DFT results

r2SCAN run on GaAs (F-43m, cubic), pure-edge Lomer dislocation with b = a/2⟨110⟩, Burgers vector 1/2⟨110⟩, line along ⟨110⟩, glide plane (001), core structure: 5/7 ring, dipole array with cores 20 Å apart (remark: not checked against measurements; the crystal between the cell's cores is strongly sheared) finished: length of the most compressed Ga-As bond, As core = 2.36 Å, largest Ga–As bond distance at the As core = 2.66 Å, As-As bond length at the As core = 2.49 Å